r²SCAN run on Tb2O2S in P-3m1 finished: shear modulus = 70.8 GPa, Young's modulus E = 180 GPa, Poisson's coefficient ν = 0.27, ρ = 7.61 g/cm3, bulk modulus B = 129 GPa, universal anisotropy = 0.11; vs observed: density = 7.66 g/cm³ (hexagonal)
r²SCAN run on Rh₃Sb₂Te₂ in P2₁/c, No. 14 finished: average Bader volume per Rh atom = 18.2 Å³, average Bader volume per Sb atom = 23.2 Å³, average Bader volume per Te atom = 25.3 Å³
r²SCAN run on Au₃Cu₂Pd₄ in C2/m, No. 12 finished: Fermi-level density of states g(E_F) in the presence of SOC = 0.40 per eV per atom
r²SCAN run on Cu₃Zn₇ in C2/m, No. 12 finished: volume-normalised absorption cross-section of a small spherical particle in water over 400–700 nm = 12 μm²/μm³, volume-normalised absorption cross-section of a small spherical particle in water over 700–1350 nm = 2.9 μm²/μm³